crystal & system & theory & remark & energy relative to the polar Pca21 film [meV per formula unit] \\
\hline
polar orthorhombic (Pca21) HfO2 with Mg on 3.12% of the cation sites and compensating vacancies on 1.56% of the O sites & clamped to the polar phase's (111) plane at -1% biaxial strain, in its own lowest orientation, one quasi-random Hf31MgO63 cell & r²SCAN & not checked against measurements & 0.0 \\
tetragonal (P42/nmc) Hf$_{0.5}$Zr$_{0.5}$O$_2$:Mg with Mg at a cation-site fraction of 3.12% and compensating V_O at an O-site fraction of 1.56% & in-plane lattice fixed to the polar phase's (111) plane at -3% biaxial strain, most stable orientation of this phase, one Zr$_{16}$Hf$_{15}$MgO$_{63}$ special quasirandom structure & PBEsol & the same calculation in r2SCAN+rVV10 missed its lab check; the tetragonal cell is distorted, and is tetragonal only on average & -26.2 \\
polar orthorhombic (Pca21) ZrO2 with Mg on 3.12% of the cation sites and compensating vacancies on 1.56% of the O sites & clamped to the polar phase's (111) plane at +3% biaxial strain, in its own lowest orientation, one quasi-random Zr31MgO63 cell & r²SCAN & not checked against measurements; the polar phase is strongly distorted; the best-oriented polar phase is strongly distorted & 0.0 \\
tetragonal (P42/nmc) Hf0.5Zr0.5O2 with Sc on 6.25% of the cation sites and compensating vacancies on 1.56% of the O sites & clamped to the polar phase's (111) plane at -3% biaxial strain, in its own lowest orientation, one quasi-random Hf15Zr15Sc2O63 cell & r²SCAN & the same calculation in r2SCAN+rVV10 missed its lab check; the tetragonal cell is distorted, and is tetragonal only on average & -33.0 \\
Pca2₁ HfO$_2$ with 3.12% Sr on cation sites, compensated by vacancies on 1.56% of O sites & in-plane lattice fixed to the polar phase's (001) plane at -2% biaxial strain, most stable orientation of this phase, one Hf$_{31}$SrO$_{63}$ special quasirandom structure & r²SCAN & not checked against measurements & -23.3 \\
tetragonal (P42/nmc) Hf0.5Zr0.5O2 with Ga on 6.25% of the cation sites and compensating vacancies on 1.56% of the O sites & clamped to the polar phase's (001) plane at -1% biaxial strain, in its own lowest orientation, one quasi-random Hf15Zr15Ga2O63 cell & HSE06 on r2SCAN+rVV10 geometries & the same calculation in r2SCAN+rVV10 missed its lab check & 14.4 \\
tetragonal (P42/nmc) ZrO2 with Y on 6.25% of the cation sites and Nb on 6.25% of the cation sites & clamped to the polar phase's (001) plane at 0% biaxial strain, in its own lowest orientation, one quasi-random Zr28Y2Nb2O64 cell & HSE06 on r2SCAN+rVV10 geometries & the same calculation in r2SCAN+rVV10 missed its lab check & 18.9 \\
non-ferroelectric orthorhombic HfO$_2$ with Pbcn symmetry & in-plane lattice fixed to the polar phase's (101) plane at +1% biaxial strain, most stable orientation of this phase & HSE06 on r2SCAN+rVV10 geometries & not checked against measurements & 27.1 \\
tetragonal (P42/nmc) ZrO$_2$:Y with Y at a cation-site fraction of 6.25% and compensating V_O at an O-site fraction of 1.56% & in-plane lattice fixed to the polar phase's (001) plane at -2% biaxial strain, most stable orientation of this phase, one Zr$_{30}$Y$_2$O$_{63}$ special quasirandom structure & LDA & the same calculation in r2SCAN+rVV10 missed its lab check & -38.1 \\
monoclinic (P21/c) ZrO2 with Ti on 6.25% of the cation sites & clamped to the polar phase's (111) plane at +2% biaxial strain, in its own lowest orientation, one quasi-random Zr30Ti2O64 cell & r²SCAN & not checked against measurements & -12.3 \\
HfO$_2$ in the orthorhombic Pbcn structure with 6.25% Si substitution on the cation sublattice & in-plane lattice fixed to the polar phase's (111) plane at +1% biaxial strain, most stable orientation of this phase, one Hf$_{30}$Si$_2$O$_{64}$ special quasirandom structure & PBEsol & not checked against measurements & 23.0 \\
antipolar Pbca-Hf$_{0.5}$Zr$_{0.5}$O$_2$ with 6.25% of the host cations replaced by titanium & in-plane lattice fixed to the polar phase's (001) plane at -3% biaxial strain, most stable orientation of this phase, one Hf$_{15}$Zr$_{15}$Ti$_2$O$_{64}$ special quasirandom structure & LDA & not checked against measurements & -89.5 \\
tetragonal (P42/nmc) Hf0.5Zr0.5O2 with Al on 6.25% of the cation sites and compensating vacancies on 1.56% of the O sites & clamped to the polar phase's (001) plane at -3% biaxial strain, in its own lowest orientation, one quasi-random Hf15Zr15Al2O63 cell & LDA & the same calculation in r2SCAN+rVV10 missed its lab check; the tetragonal cell is distorted, and is tetragonal only on average & -28.3 \\
Pca2₁ ZrO$_2$ with 6.25% Sc on cation sites, compensated by vacancies on 1.56% of O sites & in-plane lattice fixed to the polar phase's (111) plane at 0% biaxial strain, most stable orientation of this phase, one Zr$_{30}$Sc$_2$O$_{63}$ special quasirandom structure & PBEsol & not checked against measurements & -0.3 \\
antipolar orthorhombic (Pbca) Hf0.5Zr0.5O2 with La on 6.25% of the cation sites and compensating vacancies on 1.56% of the O sites & clamped to the polar phase's (111) plane at +3% biaxial strain, in its own lowest orientation, one quasi-random Hf15Zr15La2O63 cell & HSE06 on r2SCAN+rVV10 geometries & not checked against measurements & -6.4 \\
tetragonal (P42/nmc) Hf$_{0.5}$Zr$_{0.5}$O$_2$:Y with Y at a cation-site fraction of 6.25% and compensating V_O at an O-site fraction of 1.56% & in-plane lattice fixed to the polar phase's (111) plane at -2% biaxial strain, most stable orientation of this phase, one Hf$_{15}$Zr$_{15}$Y$_2$O$_{63}$ special quasirandom structure & PBEsol & the same calculation in r2SCAN+rVV10 missed its lab check; the tetragonal cell is distorted, and is tetragonal only on average & -2.6 \\
Pca2₁ Hf$_{0.5}$Zr$_{0.5}$O$_2$ with 6.25% Gd on cation sites, compensated by vacancies on 1.56% of O sites & in-plane lattice fixed to the polar phase's (111) plane at 0% biaxial strain, most stable orientation of this phase, one Hf$_{15}$Zr$_{15}$Gd$_2$O$_{63}$ special quasirandom structure & LDA & not checked against measurements & 0.0 \\
antipolar Pbca-HfO$_2$ with 6.25% of the host cations replaced by cerium & in-plane lattice fixed to the polar phase's (111) plane at +2% biaxial strain, most stable orientation of this phase, one Hf$_{30}$Ce$_2$O$_{64}$ special quasirandom structure & PBEsol & not checked against measurements & -7.3 \\
tetragonal (P42/nmc) HfO2 with Ca on 3.12% of the cation sites and compensating vacancies on 1.56% of the O sites & clamped to the polar phase's (001) plane at 0% biaxial strain, in its own lowest orientation, one quasi-random Hf31CaO63 cell & PBEsol & the same calculation in r2SCAN+rVV10 missed its lab check & 60.4 \\
Hf$_{0.5}$Zr$_{0.5}$O$_2$ in the centrosymmetric, antipolar orthorhombic Pbca structure & in-plane lattice fixed to the polar phase's (111) plane at -1% biaxial strain, most stable orientation of this phase, one Hf$_{16}$Zr$_{16}$O$_{64}$ special quasirandom structure & HSE06 on r2SCAN+rVV10 geometries & not checked against measurements & -14.3 \\
orthorhombic antipolar ZrO$_2$ (space group No. 61, Pbca) containing aluminum on 6.25% of its cation sites and charge-balancing oxygen vacancies on 1.56% of its O sites & in-plane lattice fixed to the polar phase's (001) plane at +2% biaxial strain, most stable orientation of this phase, one Zr$_{30}$Al$_2$O$_{63}$ special quasirandom structure & r2SCAN+rVV10 & not checked against measurements; the polar phase is strongly distorted & 7.6 \\
tetragonal (P42/nmc) ZrO$_2$:Sr with Sr at a cation-site fraction of 3.12% and compensating V_O at an O-site fraction of 1.56% & in-plane lattice fixed to the polar phase's (111) plane at -3% biaxial strain, most stable orientation of this phase, one Zr$_{31}$SrO$_{63}$ special quasirandom structure & PBEsol & the same calculation in r2SCAN+rVV10 missed its lab check; the tetragonal cell is distorted, and is tetragonal only on average & -47.9 \\
Pca2₁ HfO$_2$ with 6.25% Al on cation sites, compensated by vacancies on 1.56% of O sites & in-plane lattice fixed to the polar phase's (001) plane at -3% biaxial strain, most stable orientation of this phase, one Hf$_{30}$Al$_2$O$_{63}$ special quasirandom structure & LDA & not checked against measurements & -58.8 \\
Ti-doped monoclinic HfO$_2$ (P21/c) with 6.25% of cation sites substituted & in-plane lattice fixed to the polar phase's (111) plane at -3% biaxial strain, most stable orientation of this phase, one Hf$_{30}$Ti$_2$O$_{64}$ special quasirandom structure & r²SCAN & not checked against measurements; the monoclinic phase is strongly distorted & -44.0 \\